Zn₂HgMgSe₄ (I4̄2m, no. 121) by r2SCAN+rVV10 -> theoretical density 5.62 g/cm3, decomposition energy (negative if stable) 29 meV atom⁻¹, cohesive energy Ec 2.91 eV/atom
shirokshinite (Mg₂NaKSi₄O₁₀F₂) by PBEsol -> theoretical density 2.86 g/cm3, decomposition energy (negative if stable) -26 meV atom⁻¹
TiW2 (Fmmm) by r²SCAN -> theoretical density 14.38 g/cm3, decomposition energy (negative if stable) 64 meV atom⁻¹, cohesive energy Ec 6.88 eV/atom, D(EF) 0.84 per eV per atom
CoFeB (Fmmm, no. 69) by r²SCAN -> theoretical density 7.89 g/cm3, decomposition energy (negative if stable) 45 meV atom⁻¹, cohesive energy Ec 5.39 eV/atom, D(EF) 0.51 per eV per atom
HfY₂N₃ (P3̄m1, no. 164) by r²SCAN -> theoretical density 8.22 g/cm3, decomposition energy (negative if stable) 9 meV atom⁻¹, cohesive energy Ec 6.80 eV/atom, D(EF) 0.18 per eV per atom
Al₂Ca₄Si₂O₁₁ (C2, no. 5) by r2SCAN+rVV10 -> theoretical density 3.65 g/cm3, decomposition energy (negative if stable) 22 meV atom⁻¹, cohesive energy Ec 6.37 eV/atom
GaFeMnO₄ (Imma, no. 74) by r2SCAN+U -> theoretical density 5.30 g/cm3, decomposition energy (negative if stable) 8 meV atom⁻¹
ZnPt₃Hf₂ (P3̄m1, no. 164) by r²SCAN -> theoretical density 16.29 g/cm3, decomposition energy (negative if stable) 76 meV atom⁻¹, cohesive energy Ec 6.20 eV/atom, D(EF) 0.45 per eV per atom
LuAP (AlLuO₃) by r²SCAN -> theoretical density 8.34 g/cm3, decomposition energy (negative if stable) 9 meV atom⁻¹, cohesive energy Ec 6.87 eV/atom [expt.: density 8.34 g/cm³ (perovskite, single crystal)]
RuNaO₄ (I4₁/a, no. 88) by r²SCAN -> theoretical density 3.88 g/cm3, decomposition energy (negative if stable) 11 meV atom⁻¹, cohesive energy Ec 4.29 eV/atom
Zn₅Nd₆ (I4/mmm, no. 139) by r²SCAN -> theoretical density 6.99 g/cm3, decomposition energy (negative if stable) 1 meV atom⁻¹, D(EF) 0.94 per eV per atom
HoMoN2 (Pnma) by r²SCAN -> theoretical density 10.15 g/cm3, decomposition energy (negative if stable) -77 meV atom⁻¹, D(EF) 0.07 per eV per atom
InPt₇ (Fm3̄m, no. 225) by r²SCAN -> theoretical density 19.55 g/cm3, decomposition energy (negative if stable) 1 meV atom⁻¹, cohesive energy Ec 5.49 eV/atom, D(EF) 1.21 per eV per atom
NiY₂ (Pnma, no. 62) by r²SCAN -> theoretical density 5.54 g/cm3, decomposition energy (negative if stable) 25 meV atom⁻¹, cohesive energy Ec 4.53 eV/atom, D(EF) 1.07 per eV per atom
Nb₂ZrC₃ (P3̄m1, no. 164) by revTPSS -> theoretical density 7.41 g/cm3, D(EF) 0.30 per eV per atom
Nb₄Sr₅O₁₅ (P3̄c1, no. 165) by r²SCAN -> theoretical density 5.45 g/cm3, decomposition energy (negative if stable) -20 meV atom⁻¹, cohesive energy Ec 6.44 eV/atom [expt.: Nb4Sr5O15 (phase not stated): density 5.49 g/cm³ (from XRD lattice parameters)]
Ba3O (P63/mcm) by r²SCAN -> theoretical density 4.07 g/cm3, decomposition energy (negative if stable) 72 meV atom⁻¹, cohesive energy Ec 3.56 eV/atom, D(EF) 0.84 per eV per atom
RhCa₂O₃ (Immm, no. 71) by r²SCAN -> theoretical density 4.95 g/cm3, decomposition energy (negative if stable) 89 meV atom⁻¹, cohesive energy Ec 5.36 eV/atom, D(EF) 0.16 per eV per atom
InNaCl₄ (P2/c, no. 13) by r2SCAN+rVV10 -> theoretical density 3.13 g/cm3, decomposition energy (negative if stable) 16 meV atom⁻¹, cohesive energy Ec 3.16 eV/atom
Cd₅Te₄S (R3m, no. 160) by r2SCAN+rVV10 -> theoretical density 5.63 g/cm3, decomposition energy (negative if stable) 31 meV atom⁻¹, cohesive energy Ec 2.51 eV/atom
ZrScN (P6̄m2, no. 187) by r²SCAN -> theoretical density 5.22 g/cm3, decomposition energy (negative if stable) 86 meV atom⁻¹, cohesive energy Ec 6.21 eV/atom, D(EF) 0.31 per eV per atom
Hg₂Tl₅Te₅ (C2/m, no. 12) by r²SCAN -> theoretical density 8.12 g/cm3, decomposition energy (negative if stable) 27 meV atom⁻¹, cohesive energy Ec 2.16 eV/atom, D(EF) 0.27 per eV per atom
Sc3Mg2Tc (Cmmm) by r²SCAN -> theoretical density 3.67 g/cm3, decomposition energy (negative if stable) -9 meV atom⁻¹, cohesive energy Ec 3.79 eV/atom, D(EF) 0.76 per eV per atom
Ga₂Cu₂La (P4/nmm, no. 129) by r²SCAN -> theoretical density 7.36 g/cm3, decomposition energy (negative if stable) 14 meV atom⁻¹, cohesive energy Ec 3.96 eV/atom, D(EF) 0.57 per eV per atom